We ran r2SCAN on Sn4Ga2In (space group Cmmm) and found that its energy of formation is 0.17 eV/atom.
We ran r2SCAN on InIr2Ba2 (space group C2/c) and found that its energy of formation is -0.37 eV/atom.
We ran r²SCAN+U on NpLiCs2Cl6 (space group Fm-3m) and found that its energy of formation is -2.33 eV/atom.
We ran r2SCAN on Ga4Ir5Y2 (space group Fmmm) and found that its energy of formation is -0.69 eV/atom.